crystal  symmetry  case  theory  result
Pb3GeSe4  R-3m  -  PET-MAD-S 1.6 (machine-learned potential)  G_Hill 25.48 GPa; Young's modulus (Voigt–Reuss–Hill average) 65.36 GPa; elastic constant C11 82.40 GPa; elastic constant C12 27.30 GPa; elastic constant C13 39.86 GPa; elastic constant C33 72.29 GPa
BaMgCuAs2  I-4m2  -  r2SCAN+SOC  ΔHf -0.82 eV atom⁻¹
Ti4Pt4Pb3Si  Amm2  -  PET-OMAD-S (machine-learned potential)  K0 141 GPa
TaTiSi4  F222  -  HSE  mean atomic volume 14.1 Å^3/atom
KIrS2  P-3m1  -  TASK  computed direct band gap 2.078 eV
Cd5Zn3Se4Te4  R3m  -  r²SCAN  mh* (harmonic average over directions) 0.298 m₀
ZnCdSi2As4  I-4  -  HSE  computed energy gap 1.71 eV
AgNa2BiBr6  R3  lattice fixed to that of KNa2BiBr6  GGA-PBEsol  computed direct band gap 2.506 eV